Computed values

According to HSE06 hybrid DFT, the silver mercury oxide AgHg₅O₆ (space group P1̄) has a largest magnitude of the magnetisation integrated over one Ag-centred atomic sphere of 0.45 Bohr magnetons and a largest magnitude of the magnetisation integrated over one O-centred atomic sphere of 0.14 Bohr magnetons.
According to r²SCAN+U+rVV10, the manganese gallium bromide MnGa₂Br₈ (space group C2/m) has a formation energy per atom of -1.01 eV/atom.
At the r2SCAN meta-GGA level, ZrCoIrIn intermetallic (space group F4̄3m) shows an imaginary part of the interband dielectric function at 3 eV of 18 and an imaginary part of the interband dielectric function at 5 eV of 12.
According to r²SCAN+rVV10, the cesium potassium sodium antimonide Cs₄KNaSb₂ (space group P6̄m2) has a K–Sb nearest-neighbor distance of 3.46 Å, a Na–Sb nearest-neighbor distance of 3.46 Å and a first-neighbor distance r(Cs–Cs) of 3.96 Å.
According to r2SCAN meta-GGA, the tungsten chromium boride W₃CrB₃ (space group Cmcm) has an unscreened free-electron (Drude) plasma energy of 4.37 eV, a minimum Drude plasma frequency over polarization directions of 4.31 eV, a plasmonic quality factor −ε1/ε2 at 633 nm of 0.31, a total solar absorptance of an opaque surface of 36 %, a light transmittance τv of a 10 nm layer of 24 % and an energy width ΔE of the hyperbolic window of 0.00 eV.
According to r²SCAN+U, the chromium vanadium oxide CrV₅O₁₂ (space group C2) has a shear modulus of elasticity of 43.1 GPa, a modulus of elasticity of 109 GPa, a Poisson's ratio of 0.26, a mass per unit volume of 3.54 g/cm^3, a bulk modulus of elasticity of 73.7 GPa and a universal elastic anisotropy (AU) of 0.56.
At the r2SCAN meta-GGA level, La₂Ir₂Al intermetallic (space group Immm) shows a lightness in the CIE L*a*b* color space of 73, a CIE a* of 4, a b* coordinate in CIELAB colour space of -3 and a chroma (C*ab) of 5.
According to r2SCAN meta-GGA, Pt₂Cu₃Au₂ intermetallic (space group C2/m) has a bulk modulus B of 183 GPa.